Computed values

Compound  Space group  Functional  Result
ordered IrIn0.2Ga0.8  P4/mmm, tetragonal  r2SCAN meta-GGA  density of states at the Fermi level 0.28 per eV per atom
ZrPd4Pt  Cmmm  r2SCAN meta-GGA  reflectivity (450 nm) 59 %; reflectivity (550 nm) 57 %; reflectivity (633 nm) 55 %; reflectivity (650 nm) 55 %
Hf2Nb3Ge4  P21/c  r2SCAN meta-GGA  DOS at the Fermi level (SOC included) 0.35 per eV per atom
IrLaY2  Pnma, orthorhombic  r2SCAN meta-GGA  m(La) 0.04 μB